tetragonal Ca2Cu6P5 in I4/mmm was studied in r²SCAN, where its electron-phonon coupling strength equals 0.50, its percentage of the electron-phonon coupling constant λ from the three lowest branches equals 52 %, its superconducting transition temperature equals 0.67 K, its superconducting critical temperature T_c (anisotropic calculation) equals 2.4 K, its superconducting transition temperature from the McMillan formula equals 0.83 K and its superconducting transition temperature from the Allen–Dynes formula equals 0.85 K.
orthorhombic Np in Pnma was studied in PBEsol+SOC, where its electron-phonon coupling strength equals 0.37, its percentage of the electron-phonon coupling constant λ from the three lowest branches equals 16 %, its superconducting transition temperature equals 0.12 K, its superconducting critical temperature T_c (anisotropic calculation) equals 0.15 K, its superconducting transition temperature from the McMillan formula equals 0.14 K and its superconducting transition temperature from the Allen–Dynes formula equals 0.14 K.
tetragonal SrRhGe3 in I4mm was studied in r²SCAN, where its electron-phonon coupling strength equals 0.45, its percentage of the electron-phonon coupling constant λ from the three lowest branches equals 32 %, its superconducting transition temperature equals 0.57 K, its superconducting critical temperature T_c (anisotropic calculation) equals 0.60 K, its superconducting transition temperature from the McMillan formula equals 0.66 K and its superconducting transition temperature from the Allen–Dynes formula equals 0.67 K.
NaCl-type InAs was studied in r²SCAN, where its electron-phonon coupling strength equals 1.11, its percentage of the electron-phonon coupling constant λ from the three lowest branches equals 67 %, its superconducting transition temperature equals 8.1 K, its superconducting critical temperature T_c (anisotropic calculation) equals 9.2 K, its superconducting transition temperature from the McMillan formula equals 8.0 K and its superconducting transition temperature from the Allen–Dynes formula equals 8.6 K.
Within r²SCAN, CaPdZnSi2 in I-4m2 is found to have an electron-phonon coupling strength of 0.26, a percentage of the electron-phonon coupling constant λ from the three lowest branches of 32 %, a superconducting transition temperature of 0.00 K, a superconducting critical temperature T_c (anisotropic calculation) of 0.00 K, a renormalized Sommerfeld coefficient γ_0(1 + λ_ep) of 3.9 mJ/(K² mol of formula units) and a N(E_F) for both spins of 0.26 per eV per atom.
orthorhombic NdRhSi2 in Cmcm was studied in r²SCAN, where its electron-phonon coupling strength equals 0.68, its percentage of the electron-phonon coupling constant λ from the three lowest branches equals 33 %, its superconducting critical temperature T_c in the absence of 4f moments equals 3.9 K, its superconducting transition temperature from an anisotropic calculation without 4f moments equals 3.9 K, its T_c (McMillan, no 4f moments) equals 4.4 K and its Allen-Dynes superconducting critical temperature in the absence of 4f moments equals 4.5 K.
Within r²SCAN, orthorhombic YAlGe in Cmcm is found to have an electron-phonon coupling strength of 0.29, a percentage of the electron-phonon coupling constant λ from the three lowest branches of 19 %, a superconducting transition temperature of 0.00 K, a superconducting critical temperature T_c (anisotropic calculation) of 0.00 K, a renormalized Sommerfeld coefficient γ_0(1 + λ_ep) of 2.5 mJ/(K² mol of formula units) and a N(E_F) for both spins of 0.28 per eV per atom.
TmAgSn in P63mc was studied in r²SCAN, where its electron-phonon coupling strength equals 0.09, its percentage of the electron-phonon coupling constant λ from the three lowest branches equals 25 %, its superconducting critical temperature T_c in the absence of 4f moments equals 0.00 K, its superconducting transition temperature from an anisotropic calculation without 4f moments equals 0.00 K, its renormalized Sommerfeld coefficient γ_0(1 + λ_ep) equals 0.93 mJ/(K² mol of formula units) and its N(E_F) for both spins equals 0.12 per eV per atom.
orthorhombic ZrMnP in Pnma was studied in GGA-PBEsol, where its electron-phonon mass enhancement parameter λ of minority-spin carriers equals 0.35 and its transport EPC parameter in the minority spin channel equals 0.35.
hexagonal Rh6Sn5B2 in P-62m was studied in PBEsol+SOC, where its electron-phonon coupling strength equals 0.18, its percentage of the electron-phonon coupling constant λ from the three lowest branches equals 14 %, its superconducting transition temperature equals 0.00 K, its superconducting critical temperature T_c (anisotropic calculation) equals 0.00 K, its renormalized Sommerfeld coefficient γ_0(1 + λ_ep) equals 9.5 mJ/(K² mol of formula units) and its N(E_F) for both spins equals 0.26 per eV per atom.
Within r²SCAN, monoclinic MgNiSi2 in P21/m is found to have an electron-phonon coupling strength of 0.34, a percentage of the electron-phonon coupling constant λ from the three lowest branches of 29 %, a superconducting transition temperature of 0.00 K, a superconducting critical temperature T_c (anisotropic calculation) of 0.11 K, a renormalized Sommerfeld coefficient γ_0(1 + λ_ep) of 3.6 mJ/(K² mol of formula units) and a N(E_F) for both spins of 0.28 per eV per atom.
HoNiAl in P-62m was studied in r²SCAN, where its electron-phonon coupling strength equals 0.57, its percentage of the electron-phonon coupling constant λ from the three lowest branches equals 26 %, its superconducting critical temperature T_c in the absence of 4f moments equals 1.8 K, its superconducting transition temperature from an anisotropic calculation without 4f moments equals 2.0 K, its T_c (McMillan, no 4f moments) equals 2.1 K and its Allen-Dynes superconducting critical temperature in the absence of 4f moments equals 2.2 K.